According to r2SCAN+rVV10, a Cl atom (in ClH2Si; bonded to Si, and to Zr of the surface) of the adsorbed product of the step O-H* + SiH2Cl2 → O-SiH2Cl* + HCl on hydroxylated monoclinic ZrO2(-111) surface (4.5 bridging OH/nm²) (surface coverage 0.75 nm⁻²) (remark: the product may have lower forms) has a chlorine–silicon bond length of 2.31 angstrom, a Cl(adsorbate)-Zr(surface) bond distance of 2.69 angstrom and a vertical offset Δz from the highest non-H atom of the pre-adsorption surface of 1.1 angstrom. At the r2SCAN+rVV10 level, a Cl atom (in Cl5Si2; bonded to Si; accepting an H bond from O) of the adsorbed product of the step O-H* + Si2Cl6 → O-Si(SiCl3)Cl2* + HCl (SiCl3 = trichlorosilyl) on bixbyite-phase In2O3(111) after hydroxylation, with 3.4 OH/nm² in bridging positions (surface coverage 0.56 nm⁻²) (remark: the product may have lower forms) shows a chlorine–silicon bond length of 2.23 angstrom, a H-to-acceptor distance in the hydrogen bond received from oxygen of 2.57 angstrom and a vertical offset Δz from the highest non-H atom of the pre-adsorption surface of 2.0 angstrom.